crystal, symmetry, case, theory, "computed direct gap Eg,dir [eV]"
fergusonite lutetium orthotantalate, "C2/c, monoclinic", uniaxial strain ε = -1.5% along [001], GGA-PBEsol, 4.099
ordered Ge0.375Si0.625C, "P3m1, trigonal", -, HSE, 3.795
CdSiPSb, "I2_12_12_1, orthorhombic", fixed CdSiPAs cell, mBJ, 1.101
MgCd2HgS4, "Pm, monoclinic", uniaxial strain ε = +1.2% along [001], HSE, 2.095